| formula | symmetry | theory | remark | mixing enthalpy with respect to P2 SnSiO4 and P2 SnGeO4 [meV atom⁻¹] |
|---|---|---|---|---|
| Sn3SiGe2O12 | P2 | HSE03 | doubtful: it includes the strain energy of another functional's geometry | 5.095 |
| Sn3Si2GeO12 | P1 | r2SCAN+D3(BJ) | doubtful: it includes the strain energy of another functional's geometry | 3.292 |